Computed values

Experimentally, bulk Al2O3 (hR10, R-3c) has a band gap of 8.7 eV (ceramic, >99% purity). DFT (r2SCAN) predicts that the (11-20) surface of rhombohedral Al<sub>2</sub>O<sub>3</sub> (space group No. 160) (10.6 Å thick) has a calculated smallest direct gap of 4.280 eV. DFT-PBEsol gives the (100) surface of γ-P3N5 (space group Imm2) (5.2 Å film) an ionization potential of 5.66 eV. AM05 gives SiGe (space group Fm-3m) a density of states within about 0.4 eV of the Fermi level of 0.545 states/eV per atom. DFT (r2SCAN) predicts that Mn<sub>Si</sub> in monoclinic Ge<sub>3</sub>Si (space group No. 12) (1 in every 12 substituted) has a lattice constant a of 13.15 Å, a lattice constant b of 3.991 Å, a lattice constant c of 6.863 Å, a mean distance from the doped site to its 4 nearest neighbours of 2.443 Å and a change in volume per atom of 0.507 %.